Calculated properties

- trigonal PdTe₂ (palladium telluride) (P-3m1, trigonal), neutral Te vacancy (V_{Te}), 27-atom cell, Te-rich: r2SCAN meta-GGA defect formation enthalpy ΔHf 1.36 eV
- TiNb3Al2C2 (P3m1), P substituting for C (next to 6 Nb), 1 in 8: r2SCAN meta-GGA (remark: doubtful) substitution energy 1.84 eV
- hexagonal Mg₄AsBr₃Cl₂ (P-62m, hexagonal), Cu replacing Mg (Cu_{Mg}) (next to 2 As and 3 Br), 12.5% Cu: DFT (PBEsol) calculated energy separation between the highest filled and lowest empty states 0.214 eV
- rhombohedral ordered CdSe₀.₅Te₀.₅ (R3m, rhombohedral), (11-20) surface, 6.7 Å film: DFT (PBEsol) electron affinity (EA) 3.98 eV